DFT results

Task: estimate the PET-OMat-S (machine-learned potential) result for monoclinic Al$_{5}$Cu$_{2}$Ru$_{3}$ (P2/m).
Answer: E$_{form}$ -0.57 eV/atom

Task: estimate the HISS result for the (110) surface of SrSbS2I (P21/m) (16.8 Å film).
Answer: IP 6.66 eV

Task: estimate the HSE06 result for a neutral B-on-N antisite defect (BN) in cubic B$_{3}$N$_{6}$NaSr$_{4}$ (Im-3m) (28-atom cell, from the pure elements) (remark: doubtful: it includes the strain energy of another functional's geometry).
Answer: formation enthalpy 5.41 eV

Task: estimate the HISS result for the (11-20) surface plane of trigonal CoO$_{6}$SeSr (P312) (7.3 Å film).
Answer: highest spin magnetic moment among all atomic sites 1.858 μB

Task: estimate the r2SCAN+rVV10 result for N incorporated on the S sublattice (NS) in trigonal CdNa$_{2}$STe (P3m1) (25% N).
Answer: net spin magnetization integrated over the cell 1 μB and highest spin magnetic moment among all atomic sites 0.785 μB

Q: What does rev-vdW-DF2 give for monoclinic Ag$_{3}$Au$_{4}$CuO$_{8}$ (Pm)?
A: The D$_{calc}$ is 9.363 g/cc, the average nearest-neighbor distance is 2.006 Å, the lattice parameter a is 6.086 Å, the b-axis length is 3.087 Å, the c lattice constant is 12.50 Å and the conventional unit cell angle β is 100.4 °.

Task: estimate the PBEsol result for the (100) surface plane of orthorhombic Pd$_{2}$SiY (Pnma) (3.6 Å film).
Answer: specific surface energy 1.74 J m⁻²

Task: estimate the HSE12s result for the (100) surface of Ni3CuAl2 (Cmmm) (5.2 Å film) (remark: doubtful: the k-mesh, or the interpolation on it, may be too coarse).
Answer: WF 4.45 eV

Q: What does r2SCAN-L give for the (100) surface plane of orthorhombic Ga$_{5}$P$_{2}$Sb$_{3}$ (Imm2) (4.1 Å film)?
A: The IP is 5.21 eV.

Q: What does r2SCAN give for Y incorporated on the Rh sublattice (YRh) in CsCl-type rhodium aluminide (1 in 16)?
A: The DOS within ~0.4 eV of E$_{F}$ is 0.331 states/eV per atom.

Task: estimate the r2SCAN result for hexagonal IrRhSi$_{2}$Zn$_{4}$ (P-6m2).
Answer: lattice parameter a 4.039 Å, c lattice constant 8.242 Å, D$_{calc}$ 8.741 g/cc, average nearest-neighbor distance 2.479 Å and smallest interatomic separation 2.332 Å

Task: estimate the PBEsol result for C incorporated on the N sublattice (CN) in hexagonal GeN$_{2}$Sc$_{3}$ (P6$_{3}$/mmc) (1 in 12).
Answer: energy of substitution 2.85 eV

Q: What does PBEsol give for a neutral Ag-on-Pt antisite defect (AgPt) in rhombohedral AgF$_{6}$Pt (R-3) (32-atom cell)?
A: The DOS within ~0.4 eV of E$_{F}$ is 0.603 states/eV per atom.

Task: estimate the HSE06 result for vanadium incorporated on the Zr sublattice in rhombohedral La$_{2}$O$_{6}$SrZr (R3) (1 in 4).
Answer: theoretical largest E$_{g}$ near the Fermi energy 2.881 eV, theoretical HOMO-LUMO energy gap ΔE$_{HL}$ 2.881 eV, net spin magnetization integrated over the cell 1 μB and highest spin magnetic moment among all atomic sites 0.847 μB

Task: estimate the r2SCAN result for the (010) surface of AgCu5 (Cmmm) (16.4 Å film).
Answer: theoretical energy gap 0.00 eV

Q: What does PET-OMat-S (machine-learned potential) give for Zr incorporated on the Ta sublattice (ZrTa) in cubic Fe$_{4}$TaZn (F-43m) (1 in 4)?
A: The energy of substitution is -0.39 eV.

Q: What does LDA give for a neutral Ga vacancy (next to 2 As and 2 P) in Ga3Al4P2As5 (I-4m2) (28-atom cell, from the pure elements) (remark: doubtful: it includes the strain energy of another functional's geometry)?
A: The formation enthalpy is 4.02 eV.

Task: estimate the DD-RSH-CAM result for La substituting for Ba in BaO (P42/mnm) (1 in 16).
Answer: theoretical largest E$_{g}$ near the Fermi energy 3.074 eV and highest spin magnetic moment among all atomic sites 0.014 μB
As measured, undoped BaO (Fm-3m) has a band gap of 4.2 eV (single crystal).

Task: estimate the r2SCAN result for the (100) surface plane of orthorhombic Au$_{2}$CsK$_{2}$ (Cmc2$_{1}$) (7.7 Å film).
Answer: WF 1.92 eV

Q: What does HSEsol give for In substituting for Pd (site 1 of 3) in Sr2Pd4CuSn3 (P-4m2) (1 in 16)?
A: The DOS within ~0.4 eV of E$_{F}$ is 0.408 states/eV per atom.

Task: estimate the r2SCAN+rVV10 result for Cd incorporated on the Al sublattice (CdAl) in orthorhombic MgAl$_{2}$O$_{4}$ (magnesium aluminate) (Cmcm) (1 in 20).
Answer: net spin magnetization integrated over the cell 1 μB and highest spin magnetic moment among all atomic sites 0.283 μB

Q: What does PBEsol give for Zr incorporated on the Ti sublattice (ZrTi) (next to 1 C and 5 N) in orthorhombic CHfN$_{3}$Ti$_{3}$ (Amm2) (8.33% Zr)?
A: The DOS within ~0.4 eV of E$_{F}$ is 0.345 states/eV per atom.

Task: estimate the HSE06 result for the (101) surface of Ag2CdI4 (I-42m) (17.0 Å film).
Answer: IP 6.78 eV

Q: What does PBEsol give for the (100) surface of AuAsTe (C2/m) (11.5 Å film)?
A: The specific surface energy is 0.49 J m⁻².